DFT results

[r2SCAN] Sr2LiO2Br (space group R-3m, no. 166) (remark: without LO-TO splitting): top optical phonon = 809 cm-1
[PBEsol] GaB4P4Sb (space group Imm2, no. 44) (remark: without LO-TO splitting): top optical phonon = 720 cm-1
[HSE06] MnCo (space group Pmma) (remark: without LO-TO splitting): top optical phonon = 324 cm-1
[PBEsol] MnNb2Rh3 (space group P4/mmm) (remark: not the ground state; without LO-TO splitting): top optical phonon = 261 cm-1